{"formula": "Cu₂Te₂Tl", "sg": "#139", "case": "r2SCAN structure", "xc": "LAK", "ρ₀λ product along a (constant mean free path approximation) [×10⁻¹⁶ Ω m²]": 18.7, "ρ₀λ product along c (constant mean free path approximation) [×10⁻¹⁶ Ω m²]": 109, "resistivity-mean free path product ρλ in the constant-λ approximation (from the orientationally averaged conductivity) [×10⁻¹⁶ Ω m²]": 25.8}
{"formula": "5-atom Cu cluster on the bare α-MoO₃(010) surface", "case": "lowest form found, unreacted with the surface", "xc": "r2SCAN+rVV10", "remark": "this method missed its lab check; may include a change of the surface itself; an atom lies within the surface; the program warned about an electronic state", "energy required to detach a single atom from the cluster onto the bare surface as an isolated adatom [eV]": -0.43}
{"formula": "Zn–Os pair (neutral atoms, isolated)", "case": "lowest electronic state found, relative to the separate atoms", "xc": "scalar-relativistic r2SCAN", "remark": "not checked against measurements; lacks spin-orbit coupling, which matters here", "interaction energy at a separation of 1 Å [eV]": 163.8, "interaction energy at a separation of 1.1 Å [eV]": 102.1, "interaction energy at a separation of 1.2 Å [eV]": 64.41, "interaction energy at a separation of 1.3 Å [eV]": 41.23, "interaction energy at a separation of 1.4 Å [eV]": 26.49, "interaction energy at a separation of 1.5 Å [eV]": 16.74}
{"formula": "Cl occupying the oxygen site in a-InGaZnO₄", "case": "at an O site originally bonded to Ga at 1.86 Å, Zn at 1.97 Å, In at 2.21 Å", "xc": "DFT (r2SCAN)", "remark": "a learned potential made the glass; not checked against measurements; one site in one model", "reaction energy Er for occupying the vacant O site from ½Cl₂ (charge state going from 0 to +1, electron chemical potential at the CBM, negative if downhill) [eV]": -2.12, "reaction energy Er for occupying the vacant O site from ½Cl₂ (charge state going from +2 to +1, electron chemical potential at the CBM, negative if downhill) [eV]": -1.92}
{"formula": "Al₃Sc", "sg": "#221", "case": "unsupported Ø 0.46 nm nanowire with [100] axial orientation, made, 4 atoms per repeat, as Al3Sc", "xc": "RPBE on rescaled r2SCAN geometries", "remark": "this method missed its lab check on elements' work functions", "work function [eV]": 3.58}
{"formula": "the aqueous cleavage of the Zr-N bond of Zr(OH)3-NH2 (a cluster model of the oxidised surface of a nitride of Zr) by HCl", "case": "3 further explicit waters, etchant at 1 mol/L, its parts already together, a path on which the metal first binds the new group", "xc": "ωB97M-V/C-PCM//B3LYP-D4", "remark": "this method missed its lab check; the metal has fewer neighbors than in many solids, so may react far more easily than its film; the metal may hold too few waters; ωB97M-V's barriers on metals are below measured ones", "free energy of activation ΔG_act (25 °C, max. rise from reactants or any prior minimum) [kJ mol⁻¹]": 69.3, "lg(k/s⁻¹) per bond from Eyring theory at 25 °C and c(preassociated etchant) = 1 mol/L": 0.7}
{"formula": "OH-terminated amorphous Al₂O₃ (7.2 OH nm⁻²)", "case": "reaction O-H* + SiH2Cl2 → O-SiH2Cl* + HCl, 1.11 nm² cell", "xc": "r2SCAN+rVV10", "remark": "this method missed its lab check on barriers; includes a surface proton's move; one patch of a glass that a learned potential made; other bonds change too; the saddle covers only part of the step; the slab has a lower form", "ETS − EIS, with the adsorbed state as initial state (IS) [eV]": 0.19}
{"formula": "In-Ga-O in the amorphous phase (In:Ga at. ratio 2:1)", "case": "O atom (bonded to 2 In and 1 Ga; 3.26 Å from the defect) at an O vacancy holding one H (charge +1; as H on metal; the missing O was bonded to 2 In and 1 Ga; nearest metals Ga at 1.9 Å, In at 2.0 Å, In at 2.1 Å, Ga at 3.4 Å and In at 3.6 Å)", "xc": "DFT (r2SCAN)", "remark": "not checked against measurements; a learned potential made the glass; without the cell's charged background, about 0.2 eV higher per unit of positive charge; with the core hole its sign may differ", "initial-state O 1s binding energy relative to the average for oxygen in the defect-free film [eV]": 0.14, "O 1s binding energy shift in the initial-state approximation, relative to the same atom without the defect [eV]": 0.07}
{"formula": "hydroxyl-covered monoclinic HfO₂(1̄11) with OH densities of 2.3 nm⁻² (terminal) and 2.3 nm⁻² (bridging)", "case": "C atom (bonded to 3 H and O; one of 3 alike) of intact adsorbed Si(nPr)(OMe)3, coverage 0.76 per nm²", "xc": "HSE06 ΔSCF on r2SCAN+rVV10 geometries", "remark": "its lab check passed, but had no case like this", "C 1s core-electron binding energy (CEBE) from the adsorbate-free substrate's vacuum level on a scale anchored to one measured line [eV]": 291.32}
{"formula": "C", "sg": "#227", "case": "B hopping between interstitial positions, path: the lowest for long-range travel, charge +1", "xc": "DFT (PBEsol)", "remark": "a rival form or path lies close; the same calculation in r2SCAN missed its lab check", "migration volume ΔVm = ∂Em/∂P [Å³]": -1.5, "biaxial strain sensitivity of the activation energy for migration, (001) plane, tension positive, signed minimum over orientations [meV/%]": -27, "strain derivative of the migration barrier for biaxial strain in the (001) plane (tensile positive), maximum over orientations [meV/%]": 127, "lower limit over orientations of the slope of hopping barrier versus tensile strain, uniaxial loading along [110] [meV/%]": -196, "maximum strain derivative of the migration barrier over orientations, uniaxial stress along [110] (tensile strain positive) [meV/%]": 169}
{"formula": "insertion SiHCl₃(g) + SiH₂(g) → SiH₂ClSiHCl₂(g)", "xc": "ωB97X-D3(BJ)", "Hirshfeld charge on the less positive Si at the reaction site in the product [e]": 0.25, "Hirshfeld charge on the more positive Si at the reaction site in the product [e]": 0.26}
{"formula": "diamond cubic Si", "case": "complex of a C interstitial defect and substitutional In, charge -1, Cs symmetry", "xc": "RPBE at r2SCAN's lattice", "mean bond length d_C–Si from the defect C to its 3 nearest Si atoms (64-atom host supercell, 1×1×1 k-mesh) [angstrom]": 1.781}
{"formula": "hexagonal La₂O₃", "sg": "#164", "case": "Mn incorporated on the La sublattice, net spin 3 μB at charge +1 and 4 μB at charge 0, in a metastable form at charge +1", "xc": "HISS", "remark": "one charge is never the lowest (negative U); may be a broken-symmetry spin state; the host itself traps this carrier about as well; this method missed its lab check", "ε(+/0) − Ev [eV]": 1.20, "Ec − ε(+/0) [eV]": 4.69}
{"formula": "wurtzite GaN", "sg": "P63mc", "case": "interstitial W, charge +3, spin 1/2, about Cs symmetry, nucleus: Ga with 4 N at 1.90 to 1.97 Å, 2.95 Å from the atom with the most spin, mean of 2 alike", "xc": "PBEsol on HSE06 geometries", "nuclear quadrupole coupling constant (NQCC) of gallium-69 [MHz]": -23.7, "N↑ − N↓ in the atom's Voronoi cell [electrons]": 0.014}
{"formula": "ferroelectric orthorhombic O₂Zr", "case": "Ge incorporated on the Zr sublattice, with the pure elements as reservoirs", "xc": "hybrid DFT (HSE06)", "remark": "a hybrid suits this metal reservoir poorly; not checked against measurements", "formation energy for EF in the middle of the band gap [eV]": 6.86, "preferred defect charge q with the electron chemical potential at mid-gap [e]": 0.00, "E_f(q = +2, EF = E_VBM) [eV]": 4.83, "E_f(q = 0, EF = E_VBM) [eV]": 6.86, "E_f(q = -2, EF = E_VBM) [eV]": 14.55}
{"formula": "the reaction SiN(CH3)2* + H* → HN(CH3)2* + Si* on Si-terminated C49-TiSi2(021) (axes a < c < b)", "xc": "rev-vdW-DF2", "remark": "the saddle is only one stage's, and another may be higher; DFT didn't follow the whole path", "length of the breaking N-Si bond in the transition state [angstrom]": 2.90, "length of the forming N-H bond in the transition state [angstrom]": 1.02, "magnitude of the TS imaginary frequency with the slab atoms held fixed [1/cm]": 105, "net adsorbate charge at the transition state from Bader analysis [e]": -0.06, "zero-point energy correction to the forward activation energy [eV]": 0.12}